First-principles data

When orthorhombic Fe$_{2}$O$_{3}$ (space group No. 36) is calculated with DFT-HSE06, the formation energy from the elements is -1.7 eV atom⁻¹. In experiments on Fe2O3 (trigonal, R-3c), the formation enthalpy is -822.2 kJ/mol (293 K). We ran r2SCAN+rVV10 on Cs3Lu2Mg2Cl13 (space group C2) and found that its formation energy from the elements is -2.4 eV atom⁻¹.